Task: estimate the vdW-DF2 result for the Cd₃Hg₂S₄Te(010) surface [Imm2] (8.5 Å thin film).
Answer: electron affinity 4.94 eV

Task: estimate the PET-MAD-S 1.6 (machine-learned potential) result for the (110) surface of RhZn8 [I4/mmm] (11.5 Å film).
Answer: γ_surf 1.20 J m⁻²

Q: What does HSE06 give for a neutral Ni vacancy (VNi) in Rh₂NiAl₄ [R3̄m] (simulation box of 28 atoms)?
A: The N(E) within ~0.4 eV of EF is 0.244 states/eV per atom.

Q: What does r²SCANh give for BaSr₂Pb₂Nb₄O₁₅ [P3m1] (remark: doubtful: it includes the strain energy of another functional's geometry)?
A: The ΔH_mix relative to Ba₃Pb₂Nb₄O₁₅ (P3m1) and Sr₃Pb₂Nb₄O₁₅ (P3m1) is -3.935 meV/atom.

Q: What does r²SCAN give for AgCuZnGeTe4 [I-4]?
A: The N(E) within ~0.4 eV of EF is 0.145 states/eV per atom.

Task: estimate the r²SCAN result for S substituting for F in SrY2F8 [P4/mmm] (1 in 24).
Answer: net spin magnetisation per cell 1 μ_B and maximum site-projected spin moment 0.781 μ_B

Q: What does PBEsol give for Ca substituting for Na (site 2 of 2) in Na2CdSnS4 [I-4] (1 in 8)?
A: The energy of substitution is -0.70 eV.

Task: estimate the HISS result for Zn₃V₂O₈ [R3̄m].
Answer: hole effective mass (harmonic mean over directions) 1.254 m_e, Hill shear modulus 55.14 GPa, E_VRH 146.4 GPa, single-crystal elastic constant C11 204.2 GPa, single-crystal elastic constant C12 101.6 GPa and single-crystal elastic constant C13 101.9 GPa